Computed values

Task: estimate the HSE06 on r²SCAN geometries result for an In atom (neighbours O at 2.04, 2.09, 2.13, 2.16 and 2.21 Å; nearest metal Ga at 2.99 Å; 4.52 Å from the defect) at an O vacancy (charge +1; the missing O was bonded to 4 Zn; nearest metals Zn at 1.8 Å, Zn at 2.1 Å, Zn at 2.7 Å, Zn at 2.8 Å and Ga at 3.5 Å) in amorphous In-Ga-Zn-O (In:Ga:Zn = 1:3:6) (remark: a learned potential made the glass; this form is never the stable one in HSE06).
Answer: atomic s spin population ρs in the PAW sphere 0.004 electrons, atomic p spin population (PAW sphere) 0.003 electrons and d-orbital spin population in the atom's PAW sphere 0.001 electrons

Q: What does B2GP-PLYP-D3(BJ)//ωB97X-D3(BJ) give for the gas-phase dissociative ionization e⁻ + ZrCpCl2 → ZrCl2 + Cp⁺ + 2 e⁻ (remark: not checked against measurements)?
A: The thermodynamic energy threshold E_thr at 0 K is 13.12 eV.

Task: estimate the r²SCAN+rVV10 result for a free-standing (111) film of 5 cation layers cut from polar orthorhombic (Pca21) ZrO2 (polar axis c, with 2 H2O taken up on each face and 1 × (H⁺ taken off on the positive face and H⁺ added on the negative face) per 46 Å² cell) (remark: not checked against measurements; sensitive to the arrangement of H; the k-mesh can miss a band edge).
Answer: ionization energy (IE) of the surface toward which the polarization points 6.17 eV, IE of the P⁻ face 6.65 eV, electron affinity (positive polarization face) 1.79 eV, depth of the conduction band minimum below the vacuum level of the negative polar face 2.26 eV and calculated E_gap (counting any surface states) 4.39 eV

Q: What does HISS + transition-state theory with r²SCAN prefactors give for amorphous indium gallium oxide (In:Ga = 1:1 in atomic ratio) with interstitial hydrogen (S1 (180-atom structural model)) (remark: a learned potential made the glass; the activation energy is too high, to judge by measurements; the highest saddle's energy is only estimated)?
A: The diffusion activation energy of the defect (charge state +1, 100–400 °C) is 1.68 eV and the log10 of the diffusion prefactor in cm²/s (charge +1, 100 to 400 °C) is -0.7.